DFT-PBEsol predicts that Co2PtNi intermetallic (No. 123) ((001) biaxial strain, ε = -2.4%) (remark: doubtful) has an energy relative to the unstrained cell of 16.53 meV/atom.
DFT-r2SCAN predicts that Mn3Sn intermetallic (No. 194) (+1.2% shear, axes [0001] and [1-100]) (remark: doubtful) has an energy relative to the unstrained cell of 0.453 meV/atom and a shear stress of 0.731 GPa.
PET-MAD-S 1.6 (machine-learned potential) gives polar orthorhombic O2Zr ((010) biaxial strain, ε = -3%) an energy relative to the unstrained cell of 25.18 meV/atom and a mean in-plane stress, positive in tension of -12.12 GPa.
SevenNet-l3i5 (machine-learned potential) predicts that AuAg4CuSn4 intermetallic (No. 6) ((100) biaxial strain, ε = +0.5%) has an energy relative to the unstrained cell of 0.144 meV/atom and a mean in-plane stress, positive in tension of 0.213 GPa.
MEAM (force field) predicts that A15 PtV3 (No. 223) (-3% uniaxial deformation along [111]) has an energy relative to the unstrained cell of 4.952 meV/atom and a uniaxial stress, positive in tension of -3.853 GPa.
DFT-PBEsol predicts that wurtzite-stannite Ag2HgSe4Sn (+2% uniaxial deformation along [010]) has an energy relative to the unstrained cell of 1.262 meV/atom and a uniaxial stress, positive in tension of 0.765 GPa.
DFT-r2SCAN predicts that Sr3CaSe4 (Pm-3m) (+1.12% shear strain between [110] and [001]) has an energy relative to the unstrained cell of 0.262 meV/atom and a shear stress of 0.269 GPa.
MACE-MPA-0 (machine-learned potential) gives Fe2Pt7 intermetallic (No. 162) (+1.5% [0001] uniaxial strain, lateral dimensions fixed) an energy relative to the unstrained cell of 3.841 meV/atom and a uniaxial stress, positive in tension of 5.315 GPa.